Calculated properties

When an O vacancy near the interface of amorphous HfO2 on amorphous Al2O3 (5.0 Å into the amorphous Al2O3 from interface 1, at a site bonded to 3 Al, Fermi level at the VBM of amorphous HfO2, against O2 molecules) is calculated with HSE (remark: one site in one model; not converged with the cell's size; not checked against measurements), the formation energy (charge 0) is 6.72 eV.
When an adsorbed Ta monomer at a type-B step (triangular microfacet) on Ir(111) is calculated with transition-state theory on PBEsol with r2SCAN+rVV10's prefactor (remark: the same calculation in r2SCAN+rVV10 missed its lab check on barriers), the rate per path of hopping along the step's foot (25 °C) is 0.0032 s⁻¹, the rate per path of hopping along the step's foot (100 °C) is 2.8 s⁻¹, the rate per path of hopping along the step's foot (250 °C) is 6400 s⁻¹ and the rate per path of hopping along the step's foot (400 °C) is 470000 s⁻¹.
We ran ωB97M-V//ωB97X-D3(BJ) on the gas-phase oxidative addition Rh(C2H4)Cp + SiHCl3 → RhH(SiCl3)(C2H4)Cp and found that its Eckart tunneling factor at the highest transition state (100 °C) is 1, its Eckart tunneling factor at the highest transition state (200 °C) is 1, its Eckart tunneling factor at the highest transition state (300 °C) is 1 and its Eckart tunneling factor at the highest transition state (400 °C) is 1.
When the gas-phase formation of W(CH3)5Cl and CH4 from W(CH3)6 and HCl by protonolysis is calculated with ωB97X-D3(BJ), the activation entropy at 298 K and 1 bar (from separated reactants, singlet path) is -164.9 J/(mol K) and the zero-point contribution to the activation enthalpy (from separated reactants, singlet path) is 9.0 kJ/mol.
When one triplet O2 molecule in non-crystalline Y2O3 is calculated with transition-state theory on r2SCAN+rVV10 (remark: not checked against measurements; a learned potential made the glass; the search can miss sites where the gas takes an electron or reacts; for the intact gas, which may also react with the glass; may be too low, as a cell with no path isn't counted; uncertain by an order of magnitude or more; a real film may be far more permeable; in some cells the gas reacts beyond the saddle, or the gas is partly an ion, which semilocal DFT favours, or some of the gas's spin passes to the glass, or a lower path may be missing, or the top is approximate, as no saddle converged, or counted from a lower form of the glass, or one of the path's saddles is unconfirmed, so the barrier may be too low, or the barrier is only a lower bound for its path), the log10 of the permeability in mol/(m s Pa) (dilute gas, 25 °C, median over 3 cells) is -59.1, the log10 of the permeability in mol/(m s Pa) (dilute gas, 200 °C, median over 3 cells) is -43.2 and the log10 of the permeability in mol/(m s Pa) (dilute gas, 400 °C, median over 3 cells) is -35.1.
We ran DD-PBE0 on HSE06 geometries on a H interstitial defect neighboring Ta substituting for Zr (H_i–Ta_Zr) in monoclinic ZrO2 (#14) (charge +1, spin 1/2, about C1 symmetry, nucleus: Zr with 7 O at 2.05 to 2.26 Å, 3.54 Å from the atom with the most spin) (remark: hardly checked against measurements for such a metal; this charge is never the stable one; the isotropic part lacks core polarization) and found that its axial ⁹¹Zr hyperfine coupling b (A∥ = a + 2b) is 0.52 MHz.
When Zr substituting for Hf neighboring Lu substituting for Hf (Zr_Hf–Lu_Hf) in m-HfO2 (charge 0, spin 1/2, about C1 symmetry, nucleus: O with 3 Hf at 2.04 to 2.17 Å, 2.7 Å from the atom with the most spin) is calculated with HSE, the principal ¹⁷O hyperfine value (smallest in size) is 0.80 MHz, the principal ¹⁷O hyperfine value (middle in size) is 1.27 MHz, the principal ¹⁷O hyperfine value (largest in size) is -36.0 MHz and the core-polarization part of the isotropic ¹⁷O hyperfine coupling is 10.4 MHz.
We ran LAK on r2SCAN geometries on a Zn atom (bonded to 4 O; 2.89 Å from the defect) at interstitial H (charge +1; as a hydroxyl; nearest metals Ga at 2.3 Å, Ga at 2.4 Å, Zn at 2.5 Å, Zn at 2.9 Å and Ga at 3.1 Å) in amorphous phase of In-Ga-Zn-O with 1:3:2 cation stoichiometry (remark: such values missed their lab check; a learned potential made the glass; includes a lasting rearrangement of the glass) and found that its quadrupole coupling C_Q of ⁶⁷Zn is 15.0 MHz.
When Ti substituting for Si neighboring a Si antisite on the C site (Ti_Si–Si_C) in 4H-SiC (#186) (4H polytype, charge +3, spin 1/2, on the quasi-cubic site of C and the quasi-cubic site of Si, about Cs symmetry, nucleus: Si with 4 C at 1.85 to 1.92 Å, 2.81 Å from the atom with the most spin, mean of 2 alike) is calculated with HSE (remark: the ground state is unsure), the net spin on the atom (in its Voronoi cell) is 0.002 electrons and the net s spin on the atom (in its PAW sphere) is 0.001 electrons.
We ran ωB97X-D3(BJ) on gas-phase ligand exchange between NiHCl and SiH4 to form NiH2 and SiH3Cl (remark: a ground state's spin is unsure) and found that its Ni-H distance (new bond in the first product) is 1.54 Å, its Ni-H Mayer bond order (new bond in the first product) is 0.93 and its Hirshfeld charge on the Ni in the first product is 0.29 e.
We ran GGA-PBEsol on Cl randomly substituted for Si in ZrSi2 (zirconium silicide) (#63) (c = 5.9/100 per lattice site, or 9% relative to Si sites only) and found that its root-mean-square displacement of the atoms from their lattice sites is 0.13 Å and its largest principal strain against the perfect crystal at equal volume (in any cell, uncertain by up to 2 points) is 0.5 %.
When the dissociation of adsorbed ZnCl2 into adsorbed ZnCl and Cl on Zn-precovered Ru(0001) (15.7 Zn atoms per nm²) (slab cell with a surface area of 1.02 nm²) is calculated with r2SCAN+rVV10//rev-vdW-DF2 (remark: this method puts whole depositions too far uphill), the reaction energy (each species adsorbed separately) is -0.21 eV.
We ran HSE on a regular Si-Si bond with added 2 F near the interface of SiO2 on Si0.5Ge0.5(001) strained to Si (1.6 Å into the Si0.5Ge0.5 from interface 1) (remark: one site in one model; its depth differs with its charge; not checked against measurements) and found that its binding energy (positive if bound) relative to 2 separate atoms of interstitial F 8.4 Å into the Si0.5Ge0.5 (Fermi level at the VBM of Si0.5Ge0.5) is 3.55 eV, its binding energy (positive if bound) relative to 2 separate atoms of interstitial F 8.4 Å into the Si0.5Ge0.5 (Fermi level at mid-gap of Si0.5Ge0.5) is 4.25 eV and its binding energy (positive if bound) relative to 2 separate atoms of interstitial F 8.4 Å into the Si0.5Ge0.5 (Fermi level at the CBM of Si0.5Ge0.5) is 3.51 eV.
We ran HSE on Os substituting for Al (Os_Al) in α-Al2O3 (#167) (charge 0, spin 1/2, about C3 symmetry, nucleus: Al with 6 O at 1.85 to 1.99 Å, 3.55 Å from the atom with the most spin, mean of 3 alike) (remark: the isotropic part lacks core polarization) and found that its isotropic ²⁷Al hyperfine coupling a is 3.23 MHz and its axial ²⁷Al hyperfine coupling b (A∥ = a + 2b) is 0.69 MHz.
We ran r2SCAN+rVV10 on an N atom (in C2H6N; bonded to 2 C, and to 2 Al of the surface) of reacted Ta(NMe2)5 (split into C8H24N4Ta (on Al and N) and C2H6N (on Al)) on bare AlN(10-10) (coverage 0.59 per nm²) (remark: other products may be lower) and found that its bond length N-C is 1.47 Å, its shortest bond length N-Al (to the surface) is 2.04 Å, its longest bond length N-Al (to the surface) is 2.20 Å and its height above the adsorbate-free surface's top heavy atom is 1.6 Å.
When a surface Cu atom (bonded to 9 Cu, and to O of the adsorbate; 0.1 Å above the adsorbate-free surface's top heavy atom; one of 2 alike) beside reacted WO2Cl2 (split into ClO2W (on Cu) and Cl (on Cu)) on clean Cu(111) (surface concentration Γ = 1.14 nm⁻²) is calculated with r2SCAN on r2SCAN+rVV10 geometries (remark: other products may be lower), the Bader charge of Cu (ground state) is 0.14 e and the Bader charge of Cu (with the core hole, counting its charge) is 0.64 e.
When the gas-phase oxidative insertion of Rh(Me-amd)(CO)2 into CH3OH to form RhH(Me-amd)(CH3O)(CO)2 (Me-amd: N,N'-dimethylacetamidinate) is calculated with ωB97M-V//ωB97X-D3(BJ) (remark: this method missed its lab check on transition metals' reaction enthalpies; a species has a lower, rearranged form), the reaction enthalpy at 298 K is 82.7 kJ/mol, the Gibbs energy of reaction at 100 °C and 1 bar is 148.6 kJ/mol, the Gibbs energy of reaction at 200 °C and 1 bar is 166.5 kJ/mol, the Gibbs energy of reaction at 300 °C and 1 bar is 184.1 kJ/mol and the Gibbs energy of reaction at 400 °C and 1 bar is 201.6 kJ/mol.
We ran optB88-vdW//rev-vdW-DF2 on NiCp(NO) adsorbed on Al/Ni-terminated NiAl(110) precovered with 22.4 Ni per nm² (slab cell with a surface area of 0.94 nm²) (remark: the same calculation in rev-vdW-DF2 missed its lab check on clean surfaces; the surface itself rearranges; the layer rearranges into a higher form than its reference, and a lower one may exist; an adsorbed state may be short-lived; it binds differently on the clean surface) and found that its change in adsorption energy from the clean surface (positive if weaker) is -1.51 eV.
We ran B2GP-PLYP-D3(BJ)//ωB97X-D3(BJ) on the gas-phase dissociative ionization e⁻ + As(NMe2)3 → As(NMe2)2 + NMe2⁺ (rearranged) + 2 e⁻ (remark: not checked against measurements) and found that its thermochemical threshold energy at 0 K is 8.18 eV.
When the reaction W-O + NH3 → W-NH2 + H-O of one molecule with one W-O bond in amorphous WO3 (at one 1.83 Å bond picked for a low product, with the attacked W bonded to 6 O, and the leaving O to 2 W at an angle of 112° to the bond) is calculated with r2SCAN on r2SCAN+rVV10 geometries (remark: the same calculation in r2SCAN+rVV10 missed its lab check on reaction energies; a learned potential made the glass; other bonds change too; its cells are open ones, with large voids; the search is unsure in glasses with a metal; the attacked bond doesn't fully break), the reaction energy (from the free gas and the empty glass, negative if favourable) is -0.38 eV.
We ran optB86b-vdW on r2SCAN geometries on a Li interstitial defect (Li_i) in TiB2 (titanium boride) (#191) (remark: not checked against measurements; may not be converged with the cell's size) and found that its solution energy (against bulk Li) is 6.19 eV.
We ran harmonic transition-state theory on optB88-vdW//rev-vdW-DF2 on the reaction Rh(CH2CHCH2)(CO)2* → Rh(CO)2* + CH2CHCH2* on Si-terminated MnP-type RhSi(011) (axes b < a < c) precovered with 12.6 H per nm² (1.58 nm² cell) (remark: the same calculation in rev-vdW-DF2 missed its lab check on clean surfaces' barriers; the surface itself rearranges; the layer rearranges into a higher form than its reference, and a lower one may exist; only an estimate, as no saddle converged; may be too fast, as any rise to the separated fragments isn't counted) and found that its log10 of the reaction probability per collision from the gas (300 °C, if the layer doesn't block it) is 0.0.
When an O atom (bonded to 2 Si at 1.64 to 1.65 Å with an angle of 142°; 2.3 Å from the defect's centre; 0.1 Å into the Si from the interface) at a regular Si-Si bond with added O (charge 0; 1.5 Å into the Si from the interface) in a stack of SiO2 on Si(001) (model 3) is calculated with PBEsol ΔSCF on HSE06 geometries (remark: atoms' shifts narrowly missed their lab check; one small model of the interface; includes this model's interface dipole), the core-level O 1s binding-energy shift (relative to the mean line inside the amorphous SiO2 without the defect) is -1.01 eV, the initial-state part of the O 1s shift (relative to the mean line inside the amorphous SiO2 without the defect) is 0.22 eV and the final-state (screening) part of the O 1s shift (relative to the mean line inside the amorphous SiO2 without the defect) is -1.23 eV.
When Zn on Ga's site next to interstitial H in β-Ga2O3 (C2/m) (charge +1, spin 1/2, on the Ga site with 4 O at a mean 1.84 Å, about C1 symmetry, nucleus: Ga with 4 O at 1.82 to 1.87 Å, 3.25 Å from the atom with the most spin) is calculated with HSE, the quadrupole coupling eQVzz/h of ⁶⁹Ga is 19.9 MHz, the field-gradient asymmetry η is 0.80, the net spin on the atom (in its Voronoi cell) is -0.003 electrons, the net s spin on the atom (in its PAW sphere) is -0.001 electrons, the net p spin on the atom (in its PAW sphere) is -0.002 electrons and the net d spin on the atom (in its PAW sphere) is 0.001 electrons.